Calculated properties

Compound & Symmetry & Case & Method & Remark & Result \\
\hline
HfCuSi$_{2}$ & P4/nmm, tetragonal & (100) slab, 5.5-Å-thick slab & r2SCAN+SOC & - & electronic density of states near the Fermi level (within about 0.2 eV) 0.504 states/eV per atom \\
Sr3Zn3Al & P-1 & - & r2SCAN & - & electronic density of states near the Fermi level (within about 0.4 eV) 0.651 states/eV per atom \\
BeHg$_{3}$Te$_{4}$ & I$\bar{4}$2m, tetragonal & - & MACE-MPA-0 (machine-learned potential) & - & elastic stiffness coefficient c$_{44}$ 21.78 GPa; ν (Hill average) 0.321; polycrystalline P-wave velocity 2.846 km s⁻¹; shear sound speed (polycrystalline) 1.462 km s⁻¹; Debye temperature Θ$_{D}$ from the average sound velocity 151.9 K \\
Ca2SnBiO6 & R3 & neutral H interstitial, 30-atom cell, from the pure elements & mBEEF & doubtful: it includes the strain energy of another functional's geometry & formation enthalpy 1.7 eV \\
Mg$_{2}$YAg & Cmcm, orthorhombic & Ti incorporated on the Y sublattice, sublattice concentration 1/8 & HISS & - & electronic density of states near the Fermi level (within about 0.4 eV) 0.465 states/eV per atom; spin polarization near the Fermi level -1.67 %; maximum site-projected spin moment 1.690 μB \\
TiSnSe$_{2}$Te$_{2}$ & P2/m, monoclinic & - & rVV10 & - & ΔH$_{f}$ -0.5 eV/atom \\
Y5Sb3 & P63/mcm & In substituting for Sb, 1 in 12 & OFR2 & - & electronic density of states near the Fermi level (within about 0.4 eV) 0.775 states/eV per atom \\
Zr4AuAs & P4/mcc & - & LDA & doubtful: it includes the strain energy of another functional's geometry & ΔH$_{f}$ -0.7 eV/atom \\
Sc$_{3}$InS & Pm$\bar{3}$m, cubic & neutral interstitial H, periodic cell with 40 atoms & r2SCAN & - & largest host-atom relaxation distance 0.206 angstrom \\
WMo$_{7}$N$_{4}$ & Pmm2, orthorhombic & neutral W-on-Mo antisite defect (site 7 of 7), 24 atoms per supercell, pure elements as reference & OFR2 & doubtful: it includes the strain energy of another functional's geometry & formation enthalpy 0.4 eV \\
Sc$_{4}$BBi$_{2}$ & I4/mmm, tetragonal & (001) slab, 7.5-Å-thick slab & HISS+SOC & - & E$_{vac}$ − E$_{F}$ 2.7 eV \\
B2 CoFe & - & Au incorporated on the Fe sublattice, sublattice concentration 1/16 & PBEsol+DMFT & - & largest paramagnetic-state d-shell local moment at long times 2.398 μB; maximum equal-time d-shell moment 2.667 μB \\
Ca$_{4}$PdAu$_{2}$Ag & R$\bar{3}$m, rhombohedral & (11$\bar{2}$0) slab, 12.6-Å-thick slab & HSE06 & - & E$_{vac}$ − E$_{F}$ 2.9 eV \\
Ba$_{2}$Au$_{3}$Sn$_{4}$As & P$\bar{4}$m2, tetragonal & neutral Au-on-Sn antisite defect (site 1 of 3), periodic cell with 30 atoms & PBEsol & - & electronic density of states near the Fermi level (within about 0.4 eV) 0.437 states/eV per atom \\
In$_{3}$P$_{2}$As & C2, monoclinic & (100) slab, 6.3-Å-thick slab & r2SCAN & - & electron affinity χ 4.4 eV \\
ScHfRhCo & F-43m & (110) surface, 6.7 Å film & r2SCAN & - & E$_{vac}$ − E$_{F}$ 4.1 eV \\